Computed values

TlFe3O6 [P312] was studied in r2SCAN+U, where its formation energy per atom equals -1.25 eV per atom.
Within HSE06, Ba2SrUO6 [P2_1/c] is found to have a calculated smallest direct band-gap energy Eg,dir of 4.20 eV.